Calculated properties

At the r2SCAN ΔSCF on r2SCAN+rVV10 geometries level, a surface O atom (bonded to Hf, and to Hf of the adsorbate; 0.1 Å above the adsorbate-free surface's top heavy atom) beside the adsorbed product of the step O-H* + O-Hf(MeCp)2(OMe)* → (O)2Hf(MeCp)2* + MeOH (earlier: Hf(MeCp)2Me(OMe) binds at O-H and loses Me as CH4) on surface-hydroxylated m-HfO2(-111) (2.3 OH_t and 2.3 OH_br per nm²) (at a coverage of 0.76/nm²) (remark: its lab check passed, but had no case like this; the product may have lower forms) shows a BE(O 1s) relative to E_vac of the surface prior to adsorption (single-line experimental calibration) of 534.55 eV, a ΔE_B(O 1s) relative to the substrate line of -0.66 eV, an O 1s XPS shift due to initial-state effects, measured from the substrate's own peak of -0.60 eV and a final-state contribution to the O 1s core-level shift relative to the substrate peak of -0.06 eV.

According to r2SCAN ΔSCF on r2SCAN+rVV10 geometries, a surface O atom (bonded to Si, and to In of the adsorbate; accepting an H bond from O; 0.3 Å below the adsorbate-free surface's top heavy atom) beside the adsorbed product of the step O-InMe2* + O3 → O-InMe(CH2-OOOH)* (earlier: InMe3 binds at O-H and loses Me as CH4) on low-cristobalite SiO2 (101) facet terminated by single silanols at 4.9/nm² (at a coverage of 0.61/nm²) (remark: its lab check passed, but had no case like this; the product may have lower forms) has a BE(O 1s) relative to E_vac of the surface prior to adsorption (single-line experimental calibration) of 536.50 eV, a ΔE_B(O 1s) relative to the substrate line of -1.47 eV, an O 1s XPS shift due to initial-state effects, measured from the substrate's own peak of -0.88 eV and a final-state contribution to the O 1s core-level shift relative to the substrate peak of -0.59 eV.

According to HSE06 ΔSCF on r2SCAN+rVV10 geometries, a surface O atom (bonded to 2 Al, and to Al of the adsorbate; accepting an H bond from O; level with the adsorbate-free surface's top heavy atom) beside the adsorbed product of the step O-AlMe2* + H2O → O-AlMe(OH)* + CH4 (earlier: AlMe3 monomer binds at O-H and loses Me as CH4) on hydroxylated α-Al2O3(0001), with 15.3 bridging OH per nm² (coverage 0.73 per nm²) (remark: its lab check passed, but had no case like this; the product may have lower forms) has a BE(O 1s) relative to E_vac of the surface prior to adsorption (single-line experimental calibration) of 533.80 eV and a ΔE_B(O 1s) relative to the substrate line of -0.35 eV.